Computed values

compound & space group & method & result & measured \\
\hline
Cs3K2GeO3(NH)(NH2) & Pc & r²SCAN & crystal density 3.44 g/cm^3; E_coh per atom 3.36 eV/atom & - \\
Sn3Si & P-1 & r²SCAN & crystal density 5.08 g/cm^3; decomposition energy (negative if stable) 64 meV per atom; E_coh per atom 3.55 eV/atom; total DOS at the Fermi energy 0.02 per eV per atom & - \\
Zn & I4/mmm & r²SCAN & crystal density 7.41 g/cm^3; E_coh per atom 1.44 eV/atom; total DOS at the Fermi energy 0.239 per eV per atom & Zn (hcp, P63/mmc): cohesive energy = 1.35 eV per atom; Zn (hexagonal, P63/mmc): density = 7.1 g/cm³ \\
In4Si & P-3m1 & r²SCAN & crystal density 6.25 g/cm^3; E_coh per atom 2.85 eV/atom; total DOS at the Fermi energy 0.32 per eV per atom & - \\
SrC2 & R-3m & r²SCAN & crystal density 3.81 g/cm^3; decomposition energy (negative if stable) 500 meV per atom; E_coh per atom 5.32 eV/atom & SrC2 (tetragonal, I4/mmm): density = 3.2 g/cm³ \\
RhZrSbSe5 & P6_3mc & r2SCAN+rVV10 & crystal density 6.31 g/cm^3; decomposition energy (negative if stable) 161 meV per atom; E_coh per atom 4.24 eV/atom; total DOS at the Fermi energy 0.43 per eV per atom & - \\
Ba3La2Sb4 & R3 & r²SCAN & crystal density 5.55 g/cm^3; decomposition energy (negative if stable) 102 meV per atom; E_coh per atom 4.01 eV/atom & - \\
BiZn2RhO5 & P2_1/m & r2SCAN+rVV10 & crystal density 7.51 g/cm^3; decomposition energy (negative if stable) 128 meV per atom; E_coh per atom 4.15 eV/atom & - \\
Ga4As3P & I-42m & r²SCAN & crystal density 5.03 g/cm^3; decomposition energy (negative if stable) 3 meV per atom; E_coh per atom 3.39 eV/atom & - \\
MgPdCu & P4mm & r²SCAN & crystal density 7.46 g/cm^3; decomposition energy (negative if stable) 86 meV per atom; E_coh per atom 3.63 eV/atom; total DOS at the Fermi energy 0.30 per eV per atom & - \\
TaRh3Si & Pnma & r²SCAN & crystal density 12.26 g/cm^3; decomposition energy (negative if stable) 15 meV per atom; E_coh per atom 6.54 eV/atom; total DOS at the Fermi energy 0.35 per eV per atom & - \\
SiCl4 & Pbcn & r²SCAN & crystal density 1.82 g/cm^3; decomposition energy (negative if stable) -355 meV per atom; E_coh per atom 3.41 eV/atom & SiCl4 (phase not stated): density = 1.9 g/cm³ (176 K, solid) \\
Hf3In2Ga & Pbcm & r²SCAN & crystal density 11.17 g/cm^3; decomposition energy (negative if stable) 72 meV per atom; E_coh per atom 4.76 eV/atom; total DOS at the Fermi energy 0.73 per eV per atom & - \\
RbBi3S5 & Pnma & r2SCAN+rVV10 & crystal density 5.75 g/cm^3; decomposition energy (negative if stable) -1 meV per atom; E_coh per atom 3.33 eV/atom & - \\
Rh3Te8 & R-3 & r²SCAN & crystal density 8.02 g/cm^3; decomposition energy (negative if stable) -10 meV per atom; E_coh per atom 3.53 eV/atom; total DOS at the Fermi energy 0.29 per eV per atom & - \\
Ag2TaNbTe5 & Cmc2_1 & r2SCAN+rVV10 & crystal density 8.52 g/cm^3; decomposition energy (negative if stable) 115 meV per atom; E_coh per atom 4.01 eV/atom; total DOS at the Fermi energy 0.50 per eV per atom & - \\
Ba3B16O8 & C2 & r²SCAN & crystal density 4.33 g/cm^3; decomposition energy (negative if stable) 25 meV per atom; E_coh per atom 6.38 eV/atom & - \\
SiS & C2/c & r2SCAN+rVV10 & crystal density 2.31 g/cm^3; decomposition energy (negative if stable) 129 meV per atom; E_coh per atom 4.38 eV/atom & SiS (phase not stated): density = 1.85 g/cm³ \\
AlGe3N5 & C2/m & r²SCAN & crystal density 4.55 g/cm^3; decomposition energy (negative if stable) 64 meV per atom; E_coh per atom 4.78 eV/atom & - \\
HoMnPS & P4/nmm & r2SCAN+rVV10 & crystal density 5.91 g/cm^3; decomposition energy (negative if stable) 161 meV per atom; total DOS at the Fermi energy 0.13 per eV per atom & - \\
BiThO3 & C2/m & r²SCAN & crystal density 9.60 g/cm^3; E_coh per atom 6.09 eV/atom; total DOS at the Fermi energy 0.184 per eV per atom & - \\
CaAs2 & P2_1/m & r²SCAN & crystal density 4.55 g/cm^3; E_coh per atom 3.47 eV/atom; total DOS at the Fermi energy 0.039 per eV per atom & - \\
AlTi3N5 & P3m1 & r²SCAN & crystal density 4.13 g/cm^3; decomposition energy (negative if stable) 73 meV per atom & - \\
Na4MoSe5 & P-1 & r²SCAN & crystal density 3.92 g/cm^3; decomposition energy (negative if stable) 115 meV per atom; E_coh per atom 3.14 eV/atom & - \\